Simulation summary

formula & case & method & remark & ν̃_harm [cm-1] & harmonic wavenumber with deuterium substituted for hydrogen [cm-1] \\
\hline
(0001) surface of β-Si$_{3}$N$_{4}$ bearing 6.0 NH$_{2}$ and 6.0 NH per square nanometer & band of the rock of NH2 bonded to Si (one mode per cell) at the reacting site after the step N-HfCl2(NH2)* + NH3 → N-HfCl(NH2)2* + HCl (earlier: HfCl4 binds at N-H and loses Cl as HCl, then NH3 replaces the grafted group's Cl with NH2, releasing HCl), in-plane cell area of 1.5 nm² & r2SCAN+rVV10 & such values missed their lab check in r2SCAN+rVV10; the product may have lower forms; less sure, as it couples to atoms that were held & 914 & 713 \\